Computed values

- amorphous In-Ga oxide (In:Ga = 1:5), O atom (bonded to 4 Ga; 3.28 Å from the defect) at interstitial H (charge -1; as H on metal; nearest metals Ga at 1.9 Å, In at 1.9 Å, Ga at 3.0 Å, Ga at 3.2 Å and Ga at 3.5 Å): r2SCAN (remark: not checked against measurements; a learned potential made the glass; usually not the lowest form at this charge; without the cell's charged background, about 0.2 eV higher per unit of positive charge; with the core hole its sign may differ) ΔEB(O 1s, initial state) with respect to the pristine-film O average -0.12 eV, O 1s binding energy shift without final-state effects, relative to the same atom in the absence of the defect 0.10 eV
- amorphous indium gallium zinc oxide with an atomic ratio of In:Ga:Zn = 3:1:1, O atom (bonded to 2 In, 1 Ga and 1 Zn; to 1 In, 1 Ga and 1 Zn without the defect; 2.96 Å from the defect) at an O vacancy holding two H (charge +2; as one H on metal and a hydroxyl; the missing O was bonded to 4 In; nearest metals In at 2.1 Å, In at 2.5 Å, In at 2.6 Å, In at 3.1 Å and In at 3.7 Å): r2SCAN (remark: not checked against measurements; a learned potential made the glass; without the cell's charged background, about 0.2 eV higher per unit of positive charge; with the core hole its sign may differ) ΔEB(O 1s, initial state) with respect to the pristine-film O average 0.64 eV, O 1s binding energy shift without final-state effects, relative to the same atom in the absence of the defect 0.91 eV
- amorphous indium-gallium oxide (1:2 In:Ga), O atom (bonded to 3 Ga; 2.95 Å from the defect) at interstitial H (charge -1; as a hydroxyl; nearest metals Ga at 2.3 Å, Ga at 2.5 Å, Ga at 2.5 Å, Ga at 2.6 Å and In at 3.0 Å): r2SCAN (remark: not checked against measurements; a learned potential made the glass; metals trap two of the electrons, and in HSE06 such forms are almost never as stable as charge +1; includes a lasting rearrangement of the glass; without the cell's charged background, about 0.2 eV higher per unit of positive charge; with the core hole its sign may differ) ΔEB(O 1s, initial state) with respect to the pristine-film O average -0.17 eV, O 1s binding energy shift without final-state effects, relative to the same atom in the absence of the defect -0.24 eV
- amorphous indium gallium zinc oxide with an atomic ratio of In:Ga:Zn = 2:3:1, O atom (bonded to 1 In and 2 Ga; 3.24 Å from the defect) at interstitial H (charge +1; as a hydroxyl; nearest metals Ga at 2.5 Å, Zn at 2.6 Å, Zn at 2.8 Å, In at 2.9 Å and In at 2.9 Å): r2SCAN (remark: not checked against measurements; a learned potential made the glass; without the cell's charged background, about 0.2 eV higher per unit of positive charge; with the core hole its sign may differ) ΔEB(O 1s, initial state) with respect to the pristine-film O average 0.11 eV, O 1s binding energy shift without final-state effects, relative to the same atom in the absence of the defect 0.02 eV
- amorphous In2O3 (a-In2O3), O atom (neighbours In at 2.16 Å (which has 6 O), In at 2.19 Å (6 O), In at 2.19 Å (4 O), In at 2.35 Å (6 O); 2.59 Å from the defect) at interstitial H (charge -1; as H on metal; nearest metals In at 1.9 Å, In at 2.7 Å, In at 2.9 Å, In at 3.1 Å and In at 3.2 Å): r2SCAN (remark: not checked against measurements; a learned potential made the glass; usually not the lowest form at this charge; without the cell's charged background, about 0.2 eV higher per unit of positive charge; with the core hole its sign may differ) ΔEB(O 1s, initial state) with respect to the pristine-film O average 0.12 eV, O 1s binding energy shift without final-state effects, relative to the same atom in the absence of the defect -0.29 eV
- amorphous gallium-zinc oxide (1:1 Ga:Zn), O atom (bonded to 1 Ga and 2 Zn; 2.05 Å from the defect) at interstitial H (charge -1; as a hydroxyl; nearest metals Zn at 2.4 Å, Zn at 2.5 Å, Ga at 2.6 Å, Ga at 2.8 Å and Zn at 3.0 Å): r2SCAN (remark: not checked against measurements; a learned potential made the glass; metals trap two of the electrons; includes a lasting rearrangement of the glass; without the cell's charged background, about 0.2 eV higher per unit of positive charge; with the core hole its sign may differ) ΔEB(O 1s, initial state) with respect to the pristine-film O average -0.61 eV, O 1s binding energy shift without final-state effects, relative to the same atom in the absence of the defect -0.27 eV
- amorphous indium-gallium oxide (2:1 In:Ga), O atom (bonded to 3 In and 1 Ga; 2.68 Å from the defect) at interstitial H (charge -1; as H on metal; nearest metals In at 1.8 Å, In at 1.8 Å, Ga at 3.0 Å, Ga at 3.1 Å and In at 3.3 Å): r2SCAN (remark: not checked against measurements; a learned potential made the glass; usually not the lowest form at this charge; without the cell's charged background, about 0.2 eV higher per unit of positive charge; with the core hole its sign may differ) ΔEB(O 1s, initial state) with respect to the pristine-film O average 0.37 eV, O 1s binding energy shift without final-state effects, relative to the same atom in the absence of the defect -0.23 eV
- amorphous gallium-zinc oxide (5:1 Ga:Zn), O atom (bonded to 3 Ga; 3.07 Å from the defect) at an O vacancy with one H 3.9 Å away (charge -1; as H on metal; the missing O was bonded to 2 Ga and 2 Zn; the metals nearest to the vacant site are Ga at 1.4 Å, Ga at 1.7 Å, Ga at 2.1 Å, Ga at 3.0 Å and Ga at 3.6 Å): r2SCAN (remark: not checked against measurements; a learned potential made the glass; metals trap two of the electrons; without the cell's charged background, about 0.2 eV higher per unit of positive charge; with the core hole its sign may differ) ΔEB(O 1s, initial state) with respect to the pristine-film O average -0.35 eV, O 1s binding energy shift without final-state effects, relative to the same atom in the absence of the defect -0.11 eV
- amorphous indium-zinc oxide (5:1 In:Zn), O atom (bonded to 4 In; 3.44 Å from the defect) at interstitial H (charge -1; as a hydroxyl; nearest metals Zn at 2.5 Å, In at 2.6 Å, In at 2.9 Å, In at 2.9 Å and In at 3.0 Å): r2SCAN (remark: not checked against measurements; a learned potential made the glass; it may ionize in a larger cell; metals trap two of the electrons, and in HSE06 such forms are almost never as stable as charge +1; without the cell's charged background, about 0.2 eV higher per unit of positive charge; with the core hole its sign may differ) ΔEB(O 1s, initial state) with respect to the pristine-film O average 0.45 eV, O 1s binding energy shift without final-state effects, relative to the same atom in the absence of the defect -0.02 eV
- amorphous In-Ga-Zn oxide (In:Ga:Zn = 2:1:2), O atom (bonded to 1 In and 3 Zn; 3.34 Å from the defect) at interstitial H (charge +1; as a hydroxyl; nearest metals Zn at 2.5 Å, Zn at 2.6 Å, In at 2.8 Å, In at 2.8 Å and In at 3.2 Å): r2SCAN (remark: not checked against measurements; a learned potential made the glass; includes a lasting rearrangement of the glass; without the cell's charged background, about 0.2 eV higher per unit of positive charge; with the core hole its sign may differ) ΔEB(O 1s, initial state) with respect to the pristine-film O average 0.17 eV, O 1s binding energy shift without final-state effects, relative to the same atom in the absence of the defect -0.01 eV
- amorphous indium gallium zinc oxide with an atomic ratio of In:Ga:Zn = 10:1:1, O atom (bonded to 4 In; 3.24 Å from the defect) at an O vacancy (charge 0; the missing O was bonded to 4 In; nearest metals In at 1.7 Å, In at 2.0 Å, In at 2.5 Å, In at 2.9 Å and Zn at 3.7 Å): r2SCAN (remark: not checked against measurements; a learned potential made the glass; with the core hole its sign may differ) ΔEB(O 1s, initial state) with respect to the pristine-film O average -0.37 eV, O 1s binding energy shift without final-state effects, relative to the same atom in the absence of the defect 0.11 eV
- low-density a-InGaZnO4 (ρ = 4.75 g/cm³), O atom (bonded to 2 Ga and 1 Zn; 3.58 Å from the defect) at interstitial H (charge +1; as a hydroxyl; nearest metals Ga at 2.4 Å, Zn at 2.6 Å, In at 2.7 Å, Ga at 3.2 Å and Zn at 3.3 Å): r2SCAN (remark: not checked against measurements; a learned potential made the glass; includes a lasting rearrangement of the glass; without the cell's charged background, about 0.2 eV higher per unit of positive charge; with the core hole its sign may differ) ΔEB(O 1s, initial state) with respect to the pristine-film O average -0.04 eV, O 1s binding energy shift without final-state effects, relative to the same atom in the absence of the defect -0.28 eV
- amorphous In-Ga-Zn oxide (In:Ga:Zn = 4:1:1), O atom (bonded to 1 In, 1 Ga and 2 Zn; to 1 In, 1 Ga and 1 Zn without the defect; 3.07 Å from the defect) at interstitial H (charge -1; as a hydroxyl; nearest metals Zn at 2.4 Å, In at 2.6 Å, In at 2.7 Å, In at 3.0 Å and In at 3.3 Å): r2SCAN (remark: not checked against measurements; a learned potential made the glass; metals trap two of the electrons, and in HSE06 such forms are almost never as stable as charge +1; includes a lasting rearrangement of the glass; without the cell's charged background, about 0.2 eV higher per unit of positive charge; with the core hole its sign may differ) ΔEB(O 1s, initial state) with respect to the pristine-film O average 0.42 eV, O 1s binding energy shift without final-state effects, relative to the same atom in the absence of the defect 0.39 eV
- amorphous indium gallium zinc oxide with an atomic ratio of In:Ga:Zn = 1:1:4, O atom (neighbours Zn at 1.94 Å (which has 4 O), Zn at 1.98 Å (4 O), Zn at 2.01 Å (4 O), Zn at 2.17 Å (5 O); 2.06 Å from the defect) at an O vacancy (charge +2; the missing O was bonded to 4 Zn; nearest metals Zn at 1.9 Å, Zn at 2.0 Å, Zn at 2.2 Å, Zn at 2.5 Å and Zn at 3.4 Å): r2SCAN (remark: not checked against measurements; a learned potential made the glass; includes a lasting rearrangement of the glass; without the cell's charged background, about 0.2 eV higher per unit of positive charge; with the core hole its sign may differ) ΔEB(O 1s, initial state) with respect to the pristine-film O average 0.26 eV, O 1s binding energy shift without final-state effects, relative to the same atom in the absence of the defect 0.77 eV
- amorphous gallium-zinc oxide (1:5 Ga:Zn), O atom (bonded to 4 Zn; 3.78 Å from the defect) at an O vacancy holding one H (charge -1; as H on metal; the missing O was bonded to 1 Ga and 2 Zn; nearest metals Ga at 1.5 Å, Zn at 1.5 Å, Zn at 1.9 Å, Zn at 3.1 Å and Zn at 3.2 Å): r2SCAN (remark: not checked against measurements; a learned potential made the glass; it may ionize in a larger cell; metals trap two of the electrons, and in HSE06 such forms are almost never as stable as charge +1; without the cell's charged background, about 0.2 eV higher per unit of positive charge; with the core hole its sign may differ) ΔEB(O 1s, initial state) with respect to the pristine-film O average 0.32 eV, O 1s binding energy shift without final-state effects, relative to the same atom in the absence of the defect 0.02 eV
- amorphous Ga-Zn oxide (Ga:Zn = 2:1), O atom (bonded to 1 Ga and 2 Zn; 3.25 Å from the defect) at an O vacancy with one H 2.8 Å away (charge -1; as H on metal; the missing O was bonded to 2 Ga and 1 Zn; the metals nearest to the vacant site are Ga at 1.5 Å, Ga at 1.5 Å, Zn at 2.6 Å, Ga at 3.5 Å and Zn at 3.5 Å): r2SCAN (remark: not checked against measurements; a learned potential made the glass; metals trap two of the electrons; without the cell's charged background, about 0.2 eV higher per unit of positive charge; with the core hole its sign may differ) ΔEB(O 1s, initial state) with respect to the pristine-film O average -0.47 eV, O 1s binding energy shift without final-state effects, relative to the same atom in the absence of the defect 0.31 eV
- amorphous indium gallium zinc oxide with an atomic ratio of In:Ga:Zn = 1:4:1, O atom (bonded to 1 In and 2 Ga; 3.35 Å from the defect) at interstitial H (charge +1; as a hydroxyl; nearest metals Ga at 2.3 Å, In at 2.8 Å, Ga at 3.0 Å, Zn at 3.1 Å and Ga at 3.2 Å): r2SCAN (remark: not checked against measurements; a learned potential made the glass; includes a lasting rearrangement of the glass; without the cell's charged background, about 0.2 eV higher per unit of positive charge; with the core hole its sign may differ) ΔEB(O 1s, initial state) with respect to the pristine-film O average -0.09 eV, O 1s binding energy shift without final-state effects, relative to the same atom in the absence of the defect 0.07 eV
- amorphous In-Zn oxide (In:Zn = 1:1), O atom (bonded to 2 In and 2 Zn; to 2 In and 1 Zn without the defect; 2.71 Å from the defect) at interstitial H (charge -1; as H on metal; nearest metals In at 1.9 Å, Zn at 2.0 Å, In at 2.2 Å, In at 3.0 Å and In at 3.4 Å): r2SCAN (remark: not checked against measurements; a learned potential made the glass; usually not the lowest form at this charge; includes a lasting rearrangement of the glass; without the cell's charged background, about 0.2 eV higher per unit of positive charge; with the core hole its sign may differ) ΔEB(O 1s, initial state) with respect to the pristine-film O average -0.25 eV, O 1s binding energy shift without final-state effects, relative to the same atom in the absence of the defect 0.10 eV
- amorphous indium gallium zinc oxide with an atomic ratio of In:Ga:Zn = 2:1:1, O atom (of a hydroxyl; neighbours Zn at 2.07 Å (which has 4 O), Zn at 2.07 Å (4 O), In at 2.45 Å (4 O); H at 0.971 Å; 0.97 Å from the defect) at interstitial H (charge -1; as a hydroxyl; nearest metals Zn at 2.4 Å, Zn at 2.4 Å, Ga at 2.8 Å, In at 2.9 Å and Ga at 3.0 Å): r2SCAN (remark: not checked against measurements; a learned potential made the glass; it may ionize in a larger cell; metals trap two of the electrons, and in HSE06 such forms are almost never as stable as charge +1; without the cell's charged background, about 0.2 eV higher per unit of positive charge; with the core hole its sign may differ) ΔEB(O 1s, initial state) with respect to the pristine-film O average -0.09 eV, O 1s binding energy shift without final-state effects, relative to the same atom in the absence of the defect 0.05 eV
- amorphous indium-gallium oxide (1:1 In:Ga), O atom (bonded to 3 In and 1 Ga; 3.95 Å from the defect) at an O vacancy holding one H (charge +1; as H on metal; the missing O was bonded to 1 In and 2 Ga; nearest metals Ga at 1.9 Å, In at 2.2 Å, Ga at 2.4 Å, Ga at 2.9 Å and Ga at 3.5 Å): r2SCAN (remark: not checked against measurements; a learned potential made the glass; without the cell's charged background, about 0.2 eV higher per unit of positive charge; with the core hole its sign may differ) ΔEB(O 1s, initial state) with respect to the pristine-film O average 0.45 eV, O 1s binding energy shift without final-state effects, relative to the same atom in the absence of the defect 0.40 eV
- amorphous indium-zinc oxide (1:2 In:Zn), O atom (bonded to 4 Zn; 3.03 Å from the defect) at two interstitial H from a split H2 (charge 0; as one H on metal and a hydroxyl; the metals nearest to either H are Zn at 1.6 Å, Zn at 2.4 Å, Zn at 2.4 Å, Zn at 2.5 Å and In at 2.6 Å): r2SCAN (remark: not checked against measurements; a learned potential made the glass; with the core hole its sign may differ) ΔEB(O 1s, initial state) with respect to the pristine-film O average -0.16 eV, O 1s binding energy shift without final-state effects, relative to the same atom in the absence of the defect -0.02 eV
- amorphous In-Ga-Zn oxide (In:Ga:Zn = 1:2:1), O atom (bonded to 3 Ga; 3.26 Å from the defect) at interstitial H (charge -1; as a hydroxyl; nearest metals Ga at 2.4 Å, Ga at 2.5 Å, In at 3.1 Å, Ga at 3.3 Å and Ga at 3.3 Å): r2SCAN (remark: not checked against measurements; a learned potential made the glass; metals trap two of the electrons, and in HSE06 such forms are almost never as stable as charge +1; includes a lasting rearrangement of the glass; without the cell's charged background, about 0.2 eV higher per unit of positive charge; with the core hole its sign may differ) ΔEB(O 1s, initial state) with respect to the pristine-film O average 1.00 eV, O 1s binding energy shift without final-state effects, relative to the same atom in the absence of the defect 0.11 eV
- amorphous indium gallium zinc oxide with an atomic ratio of In:Ga:Zn = 1:3:6, O atom (bonded to 1 In and 2 Ga; 3.26 Å from the defect) at an O vacancy with one H 2.9 Å away (charge -1; as H on metal; the missing O was bonded to 1 Ga and 3 Zn; the metals nearest to the vacant site are Zn at 1.7 Å, Ga at 1.7 Å, Zn at 1.7 Å, Zn at 2.6 Å and Zn at 2.9 Å): r2SCAN (remark: not checked against measurements; a learned potential made the glass; metals trap two of the electrons, and in HSE06 such forms are almost never as stable as charge +1; without the cell's charged background, about 0.2 eV higher per unit of positive charge; with the core hole its sign may differ) ΔEB(O 1s, initial state) with respect to the pristine-film O average -0.32 eV, O 1s binding energy shift without final-state effects, relative to the same atom in the absence of the defect -0.21 eV
- amorphous indium gallium zinc oxide with an atomic ratio of In:Ga:Zn = 1:3:2, O atom (bonded to 1 In, 1 Ga and 1 Zn; 2.68 Å from the defect) at an O vacancy (charge +2; the missing O was bonded to 2 In, 1 Ga and 1 Zn; nearest metals Zn at 2.2 Å, In at 2.3 Å, In at 2.3 Å, Ga at 2.9 Å and Ga at 3.2 Å): r2SCAN (remark: not checked against measurements; a learned potential made the glass; without the cell's charged background, about 0.2 eV higher per unit of positive charge; with the core hole its sign may differ) ΔEB(O 1s, initial state) with respect to the pristine-film O average 0.25 eV, O 1s binding energy shift without final-state effects, relative to the same atom in the absence of the defect 0.59 eV